crystal & symmetry & functional & result \\
\hline
Y5CoIn2 & Pbam, orthorhombic & DFT (r2SCAN) & EFG Vzz (Co) 3.23 ×10²¹ V/m²; Co quadrupolar asymmetry parameter ηQ 0.34; Co quadrupolar coupling constant CQ (absolute value) 32.8 MHz; highest NQR transition frequency for Co 6.94 MHz; EFG Vzz (In) 11.3 ×10²¹ V/m²; In quadrupolar asymmetry parameter ηQ 0.04 \\
MgFeP4O12 & C2/c, monoclinic & r²SCAN+U & EFG Vzz (Mg) 0.73 ×10²¹ V/m²; Mg quadrupolar asymmetry parameter ηQ 0.24; Mg quadrupolar coupling constant CQ (absolute value) 3.53 MHz; highest NQR transition frequency for Mg 1.05 MHz; EFG Vzz (Fe) 16.5 ×10²¹ V/m²; Fe quadrupolar asymmetry parameter ηQ 0.18 \\
Cs3RuCl7 & P4/mbm, tetragonal & r²SCAN+rVV10 & EFG Vzz (Ru) 22.3 ×10²¹ V/m²; Ru quadrupolar asymmetry parameter ηQ 0.05; Ru quadrupolar coupling constant CQ (absolute value) 248 MHz; highest NQR transition frequency for Ru 74.4 MHz \\
SrLa2Te4 & I-42d & r²SCAN+rVV10 & EFG Vzz (Sr) 2.24 ×10²¹ V/m²; Sr quadrupolar asymmetry parameter ηQ 0.00; Sr quadrupolar coupling constant CQ (absolute value) 16.5 MHz; highest NQR transition frequency for Sr 2.75 MHz; EFG Vzz (La) 5.11 ×10²¹ V/m²; La quadrupolar asymmetry parameter ηQ 0.45 \\
K3Ce2NpN6 & C2/m, monoclinic & DFT (r2SCAN) & EFG Vzz (Ce) 32.3 ×10²¹ V/m²; Ce quadrupolar asymmetry parameter ηQ 0.01; EFG Vzz (Np) 67.7 ×10²¹ V/m²; Np quadrupolar asymmetry parameter ηQ 0.01 \\
Sc2HfNbO & P4/mmm, tetragonal & DFT (r2SCAN) & EFG Vzz (O) 2.13 ×10²¹ V/m²; O quadrupolar asymmetry parameter ηQ 0.00; O quadrupolar coupling constant CQ (absolute value) 1.32 MHz; highest NQR transition frequency for O 0.396 MHz \\
Na4PdGeO6 & C2, monoclinic & DFT (r2SCAN) & EFG Vzz (Ge) 1.82 ×10²¹ V/m²; Ge quadrupolar asymmetry parameter ηQ 0.37; Ge quadrupolar coupling constant CQ (absolute value) 8.63 MHz; highest NQR transition frequency for Ge 1.42 MHz \\
Sc3ZrGa12 & P4/mmm, tetragonal & DFT (r2SCAN) & EFG Vzz (Zr) -0.96 ×10²¹ V/m²; Zr quadrupolar asymmetry parameter ηQ 0.00; Zr quadrupolar coupling constant CQ (absolute value) 4.09 MHz; highest NQR transition frequency for Zr 1.23 MHz \\